Simulation summary

r²SCAN predicts that Mg2TeS (space group I-42d, no. 122) (remark: signs depend on the cell's orientation) has a nonlinear optical coefficient d14 of -4.06 pm/V.

r²SCAN predicts that CuGaGeS4 (space group I-4, no. 82) (remark: signs depend on the cell's orientation) has a nonlinear optical coefficient d14 of 22.6 pm/V and a nonlinear optical coefficient d31 of 7.60 pm/V.

r²SCAN predicts that Al5Sb3Te3 (space group Pmm2) (remark: signs depend on the cell's orientation) has a nonlinear optical coefficient d31 of 49.3 pm/V, a nonlinear optical coefficient d32 of -45.5 pm/V and a nonlinear optical coefficient d33 of 13.0 pm/V.

r²SCAN gives C3H8ON2 (space group Fdd2) (remark: signs depend on the cell's orientation) a nonlinear optical coefficient d31 of 1.20 pm/V, a nonlinear optical coefficient d32 of 0.93 pm/V and a nonlinear optical coefficient d33 of 0.74 pm/V.

r²SCAN predicts that KNaSnF6 (space group Pna21, no. 33) (remark: signs depend on the cell's orientation) has a nonlinear optical coefficient d31 of 0.03 pm/V, a nonlinear optical coefficient d33 of 0.02 pm/V and a nonlinear optical coefficient d32 of -0.01 pm/V.

r²SCAN gives Mg2CdS3 (space group Fdd2) (remark: signs depend on the cell's orientation) a nonlinear optical coefficient d32 of -4.72 pm/V, a nonlinear optical coefficient d31 of 4.67 pm/V and a nonlinear optical coefficient d33 of 0.08 pm/V.

r²SCAN gives InSbSe3 (space group Cmc21) (remark: signs depend on the cell's orientation) a nonlinear optical coefficient d33 of 90.7 pm/V, a nonlinear optical coefficient d31 of -87.9 pm/V and a nonlinear optical coefficient d32 of 10.0 pm/V.

r²SCAN predicts that AgInTeS (space group I212121, no. 24) (remark: signs depend on the cell's orientation) has a nonlinear optical coefficient d14 of 43.6 pm/V.

r²SCAN gives low-temperature argyrodite Li6AsS5I (remark: signs depend on the cell's orientation) a nonlinear optical coefficient d12 of -1.33 pm/V, a nonlinear optical coefficient d11 of -1.13 pm/V, a nonlinear optical coefficient d33 of -0.90 pm/V, a nonlinear optical coefficient d13 of 0.89 pm/V, a nonlinear optical coefficient d31 of 0.74 pm/V and a nonlinear optical coefficient d32 of 0.14 pm/V.

r²SCAN predicts that MgZn3S4 (space group Pm, no. 6) (remark: signs depend on the cell's orientation) has a nonlinear optical coefficient d11 of -6.78 pm/V, a nonlinear optical coefficient d33 of 3.29 pm/V, a nonlinear optical coefficient d12 of 3.21 pm/V, a nonlinear optical coefficient d13 of 3.00 pm/V, a nonlinear optical coefficient d32 of -2.89 pm/V and a nonlinear optical coefficient d31 of -0.09 pm/V.

r²SCAN predicts that Ti3TeO8 (space group P1, no. 1) (remark: signs depend on the cell's orientation) has a nonlinear optical coefficient d22 of -5.29 pm/V, a nonlinear optical coefficient d32 of 3.13 pm/V, a nonlinear optical coefficient d13 of 2.88 pm/V, a nonlinear optical coefficient d23 of 2.51 pm/V, a nonlinear optical coefficient d31 of -2.34 pm/V and a nonlinear optical coefficient d14 of 0.95 pm/V.

r²SCAN predicts that CaZn3F8 (space group Cm, no. 8) (remark: signs depend on the cell's orientation) has a nonlinear optical coefficient d12 of -0.19 pm/V, a nonlinear optical coefficient d11 of 0.15 pm/V, a nonlinear optical coefficient d32 of -0.10 pm/V, a nonlinear optical coefficient d31 of 0.07 pm/V, a nonlinear optical coefficient d13 of 0.05 pm/V and a nonlinear optical coefficient d33 of -0.03 pm/V.